Calculated properties

tetragonal FeGeO6Sb (P42nm) | r2SCAN+U | average Fe Bader charge 2.00 e | average Ge Bader charge 2.58 e | average Sb Bader charge 3.11 e | average O Bader charge -1.28 e
tetragonal BaIn2Ir4Sn4 (I-42m) | r2SCAN | average Ba Bader charge 1.23 e | average Ir Bader charge -1.14 e | average In Bader charge 0.58 e | average Sn Bader charge 0.55 e
Lu4Zn5Ge6 (Cmc21) | r2SCAN | Ge 4s PDOS per atom integrated over occupied states 1.4 | EF-referenced center of mass of the occupied Ge 4s partial DOS -9.38 eV | Ge 4p PDOS per atom integrated over occupied states 3.5 | EF-referenced center of mass of the occupied Ge 4p partial DOS -3.34 eV
triclinic C12H26Cl4N2O2Pt (P-1) | r2SCAN+rVV10 | B/G ratio 2.25 | vl 2.90 km s⁻¹ | vt 1.53 km s⁻¹ | average speed of sound 1.71 km s⁻¹ | Debye temperature 235 K | lower limit of lattice thermal conductivity 0.71 W m⁻¹ K⁻¹
triclinic C18H36La2O18S6 (P-1) | r2SCAN+rVV10 | modulus of rigidity (G) 10.9 GPa | tensile modulus 28.7 GPa | Poisson's ratio σ 0.31 | calculated density 2.14 g/cc | modulus of hydrostatic compression 22.7 GPa | elastic anisotropy index Aᵁ 2.4
C13H17BrO3 (P21) | r2SCAN+rVV10 (remark: elastically unstable) | stiffness coefficient c44 0.9 GPa | stiffness coefficient c55 9.0 GPa | stiffness coefficient c66 3.4 GPa | stiffness coefficient c15 -0.8 GPa | stiffness coefficient c25 -0.4 GPa | stiffness coefficient c35 -6.3 GPa
triclinic K2NbO15Si6 (P-1) | r2SCAN | effective valence band density of states (300 K) 8.3e+20 per cm³
orthorhombic CaO6V2 (C222) | r2SCAN | valence-band separation Ev1 − Ev2 0.02 eV
orthorhombic Au3Ba4Mg (Pmm2) | r2SCAN | N(EF) 0.72 per eV per atom
Ca2FeIrO6 (P21/c) | r2SCAN+U | bulk modulus 176 GPa
triclinic As2BaCo2O8 (P-1) | r2SCAN+U | average Ba Bader charge 1.67 e | average Co Bader charge 1.45 e | average As Bader charge 2.80 e | average O Bader charge -1.27 e
BaAgInGe2 (I-4m2) | r2SCAN | calculated bandgap energy 0.00 eV
tetragonal F6Mg2V (P42/mnm) | HSE06 | magnitude of the largest V magnetic moment within atomic spheres 2.28 μ_B
triclinic CdH2O6Pu (P1) | r2SCAN | ΔE_hull 149 meV/atom | cohesive energy 4.11 eV per atom | calculated density 6.00 g/cc | formation energy with SOC -1.571 eV per atom
PbMg3Cl8 (R-3m) | r2SCAN shifted to the HSE06 gap + SOC | refractive index at 589 nm (E ⊥ c) 1.89 | RI at 589 nm (along c) 1.81
cubic CuInLa2 (Fm-3m) | r2SCAN | absorption cross section per particle volume (C_abs/V) for a small sphere immersed in water, 400 to 700 nm 19 μm²/μm³ | absorption cross section per particle volume (C_abs/V) for a small sphere immersed in water, 700 to 1350 nm 5.6 μm²/μm³
CdSe (Fm-3m) | HSE06 | calculated direct band gap 1.80 eV | calculated Eg (with SOC) 0.27 eV | calculated direct band gap with SOC 1.63 eV [lab value: CdSe (P63mc): band gap 1.7 eV (bulk); CdSe (α, P63mc): band gap 1.74 eV (298 K)]
orthorhombic BrO2U (Cmcm) | HSE06 | calculated direct band gap 2.97 eV
trigonal Cl6VZr (P-31c) | r2SCAN+U+rVV10 | Zr–Cl nearest-neighbor distance 2.48 Å | V–Cl nearest-neighbor distance 2.49 Å
orthorhombic Pd2Si3Ti3 (Cmcm) | r2SCAN | Ti 3d PDOS per atom integrated over occupied states 2.9 | EF-referenced center of mass of the occupied Ti 3d partial DOS -1.70 eV | Pd 4d PDOS per atom integrated over occupied states 9.2 | EF-referenced center of mass of the occupied Pd 4d partial DOS -4.46 eV | Si 3p PDOS per atom integrated over occupied states 3.1 | EF-referenced center of mass of the occupied Si 3p partial DOS -3.73 eV
monoclinic Ce3N6NdPr2 (C2/m) | r2SCAN | Ce–N nearest-neighbor distance 2.50 Å | Nd–N nearest-neighbor distance 2.60 Å | Pr–N nearest-neighbor distance 2.62 Å
Li4PtCrO6 (C2) | r2SCAN | cohesive energy per atom with spin-orbit coupling (SOC) 4.53 eV per atom
rhombohedral BSe (R3m) | HSE06 | calculated bandgap energy 2.64 eV
monoclinic O6RhSrY2 (P21/c) | HSE06 | calculated direct band gap 1.87 eV